Calculated properties

| Formula | Symmetry | System | Functional | Result |
|---|---|---|---|---|
| PbCd$_{2}$STe$_{2}$ (11-20) surface | #156 | thickness t = 9.3 Å | MACE-MPA-0 (machine-learned potential) | surface energy 0.16 J/m² |
| Ni$_{2}$GaS$_{3}$ (010) surface | #9 | thickness t = 10.8 Å | DFT-HSE06 | density of states within about 0.2 eV of the Fermi level 0.448 states/eV per atom |